Calculated properties

| Crystal | System | Functional | Remark | Result |
|---|---|---|---|---|
| isolated neutral Br–Pb atom pair | lowest of the calculated electronic states | scalar-relativistic r2SCAN | - | energy gap between the two lowest electronic configurations found at 0.8 Å 0.31 eV; energy gap between the two lowest electronic configurations found at 0.9 Å 0.90 eV |
| isolated neutral He–Tc atom pair | lowest of the calculated electronic states | scalar-relativistic r2SCAN | - | energy gap between the two lowest electronic configurations found at 0.07 Å 0.04 eV; energy gap between the two lowest electronic configurations found at 0.1 Å 0.19 eV; energy gap between the two lowest electronic configurations found at 0.125 Å 0.25 eV; energy gap between the two lowest electronic configurations found at 0.15 Å 0.23 eV; energy gap between the two lowest electronic configurations found at 0.2 Å 0.23 eV; energy gap between the two lowest electronic configurations found at 0.25 Å 0.43 eV |
| isolated neutral Rb–Ta atom pair | lowest of the calculated electronic states | scalar-relativistic r2SCAN | - | energy gap between the two lowest electronic configurations found at 1 Å 0.36 eV; energy gap between the two lowest electronic configurations found at 1.2 Å 0.27 eV; energy gap between the two lowest electronic configurations found at 1.3 Å 0.12 eV; energy gap between the two lowest electronic configurations found at 1.4 Å 0.70 eV; energy gap between the two lowest electronic configurations found at 1.5 Å 0.94 eV; energy gap between the two lowest electronic configurations found at 1.6 Å 0.96 eV |
| an isolated pair of neutral Cl and Ta atoms | lowest electronic state found | scalar-relativistic r2SCAN | - | energy gap between the two lowest electronic configurations found at 1.3 Å 0.71 eV; energy gap between the two lowest electronic configurations found at 1.4 Å 0.71 eV; energy gap between the two lowest electronic configurations found at 1.5 Å 0.66 eV; energy gap between the two lowest electronic configurations found at 1.6 Å 0.47 eV; energy gap between the two lowest electronic configurations found at 1.8 Å 0.14 eV; energy gap between the two lowest electronic configurations found at 2 Å 0.07 eV |
| an isolated pair of neutral Kr and Pb atoms | lowest electronic state found | scalar-relativistic r2SCAN | - | energy gap between the two lowest electronic configurations found at 3 Å 0.71 eV; energy gap between the two lowest electronic configurations found at 3.25 Å 0.43 eV |
| an isolated pair of neutral Ge and Ru atoms | lowest electronic state found | scalar-relativistic r2SCAN | - | energy gap between the two lowest electronic configurations found at 0.9 Å 0.39 eV; energy gap between the two lowest electronic configurations found at 1 Å 0.29 eV; energy gap between the two lowest electronic configurations found at 1.1 Å 0.63 eV; energy gap between the two lowest electronic configurations found at 1.2 Å 0.40 eV; energy gap between the two lowest electronic configurations found at 1.3 Å 0.74 eV; energy gap between the two lowest electronic configurations found at 1.4 Å 0.50 eV |
| isolated neutral Mn–Br atom pair | lowest of the calculated electronic states | scalar-relativistic r2SCAN | - | energy gap between the two lowest electronic configurations found at 1.3 Å 0.70 eV; energy gap between the two lowest electronic configurations found at 1.8 Å 0.20 eV; energy gap between the two lowest electronic configurations found at 2 Å 0.36 eV |
| isolated neutral V–Te atom pair | lowest of the calculated electronic states | scalar-relativistic r2SCAN | - | energy gap between the two lowest electronic configurations found at 0.3 Å 0.47 eV; energy gap between the two lowest electronic configurations found at 0.6 Å 0.99 eV; energy gap between the two lowest electronic configurations found at 0.7 Å 0.16 eV; energy gap between the two lowest electronic configurations found at 0.8 Å 0.90 eV; energy gap between the two lowest electronic configurations found at 1 Å 0.39 eV; energy gap between the two lowest electronic configurations found at 1.1 Å 0.20 eV |
| isolated neutral Al–Se atom pair | lowest of the calculated electronic states | scalar-relativistic r2SCAN | the basis may hold a barely bound electron too tightly | energy gap between the two lowest electronic configurations found at 0.6 Å 0.15 eV |
| isolated neutral K–Cd atom pair | lowest of the calculated electronic states | scalar-relativistic r2SCAN | - | energy gap between the two lowest electronic configurations found at 0.35 Å 0.24 eV; energy gap between the two lowest electronic configurations found at 0.45 Å 0.03 eV; energy gap between the two lowest electronic configurations found at 0.6 Å 0.20 eV; energy gap between the two lowest electronic configurations found at 1.4 Å 0.87 eV; energy gap between the two lowest electronic configurations found at 1.5 Å 0.71 eV; energy gap between the two lowest electronic configurations found at 1.6 Å 0.57 eV |
| isolated neutral Si–S atom pair | lowest of the calculated electronic states | scalar-relativistic r2SCAN | - | energy gap between the two lowest electronic configurations found at 0.3 Å 0.53 eV; energy gap between the two lowest electronic configurations found at 0.35 Å 0.37 eV; energy gap between the two lowest electronic configurations found at 0.45 Å 0.28 eV; energy gap between the two lowest electronic configurations found at 0.5 Å 0.25 eV; energy gap between the two lowest electronic configurations found at 0.6 Å 0.24 eV |
| isolated neutral Cr–Br atom pair | lowest of the calculated electronic states | scalar-relativistic r2SCAN | - | energy gap between the two lowest electronic configurations found at 1.5 Å 0.62 eV; energy gap between the two lowest electronic configurations found at 1.6 Å 0.90 eV |
| isolated neutral Zr–Au atom pair | lowest of the calculated electronic states | scalar-relativistic r2SCAN | - | energy gap between the two lowest electronic configurations found at 0.45 Å 0.52 eV; energy gap between the two lowest electronic configurations found at 0.5 Å 0.96 eV; energy gap between the two lowest electronic configurations found at 0.6 Å 0.22 eV; energy gap between the two lowest electronic configurations found at 0.7 Å 0.23 eV; energy gap between the two lowest electronic configurations found at 0.9 Å 0.11 eV; energy gap between the two lowest electronic configurations found at 1 Å 0.14 eV |
| isolated neutral V–Y atom pair | lowest of the calculated electronic states | scalar-relativistic r2SCAN | - | energy gap between the two lowest electronic configurations found at 1.8 Å 0.13 eV; energy gap between the two lowest electronic configurations found at 2 Å 0.02 eV; energy gap between the two lowest electronic configurations found at 2.2 Å 0.15 eV |
| an isolated pair of neutral P and Ca atoms | lowest electronic state found | scalar-relativistic r2SCAN | - | energy gap between the two lowest electronic configurations found at 0.35 Å 0.12 eV; energy gap between the two lowest electronic configurations found at 0.4 Å 0.72 eV; energy gap between the two lowest electronic configurations found at 0.7 Å 0.30 eV; energy gap between the two lowest electronic configurations found at 0.8 Å 0.65 eV; energy gap between the two lowest electronic configurations found at 0.9 Å 0.89 eV; energy gap between the two lowest electronic configurations found at 1 Å 0.24 eV |
| isolated neutral Cl–K atom pair | lowest of the calculated electronic states | scalar-relativistic r2SCAN | - | energy gap between the two lowest electronic configurations found at 0.7 Å 0.07 eV; energy gap between the two lowest electronic configurations found at 0.8 Å 0.71 eV; energy gap between the two lowest electronic configurations found at 0.9 Å 0.10 eV; energy gap between the two lowest electronic configurations found at 1 Å 0.52 eV; energy gap between the two lowest electronic configurations found at 1.1 Å 0.26 eV; energy gap between the two lowest electronic configurations found at 1.2 Å 0.72 eV |